formula & case & functional & θ(C–Zr–N) [°] & smallest Cl–Zr–Cl bond angle [°] & widest angle at zirconium between two Zr–Cl bonds [°] & min ∠Cl-Zr-N [°] & maximum Cl-Zr-N angle [°] \\
\hline
gaseous ZrCl3(dmp)⁺ & doublet, cation of: trichloro(3-dimethylaminopropyl)zirconium & ωB97X-D3(BJ) & 72 & 102 & 117 & 94 & 123 \\